SiH2Br/C49-TiSi2(021) (Si-terminated, a < c < b) | rev-vdW-DF2 | shortest Si-Si bond length at the adsorbate/surface interface 2.30 Å | shortest adsorbate-to-substrate Si–Ti bond distance 2.88 Å | shortest adsorbate-to-substrate H–Ti bond distance 1.97 Å | longest Si-H bond length in the adsorbate 1.56 Å | length of the Si–Br bond in the adsorbed state 2.24 Å
SiCH3/t-MoSi2(112) (Si-terminated) | rev-vdW-DF2 (remark: the surface itself rearranges) | shortest Si-Si bond length at the adsorbate/surface interface 2.38 Å | shortest adsorbate-to-substrate Si–Mo bond distance 2.67 Å | length of the C–H bond in the adsorbed state 1.10 Å | length of the C–Si bond in the adsorbed state 1.89 Å